Calculated properties

When Sr4TiTa3O12 (P4/mmm) (double counting: following, kelvin: 600) is calculated with r2SCAN+DMFT at 600 K, paramagnetic, the paramagnet's gap by DMFT is 0.0 eV and the mass enhancement by DMFT is 1.14.
As measured, AgO (monoclinic, P21/c) has a band gap of 0.7 eV. When AgO (#131) (double counting: following, kelvin: 600) is calculated with r2SCAN+DMFT at 600 K, paramagnetic, the paramagnet's gap by DMFT is 0.0 eV.